Calculated properties

Task: estimate the TM result for the point defect V_Ge^{×} in hafnium tantalum germanide (Hf2TaGe2) in #127 (30-atom supercell, elemental reference states) (remark: doubtful: it includes the strain energy of another functional's geometry).
Answer: defect formation energy 3.89 eV

Task: estimate the TASK result for the (100) facet of HfRhNiZn intermetallic in #119 (t_film = 10.1 Å).
Answer: DOS near EF (about ±0.2 eV) 0.504 states/eV per atom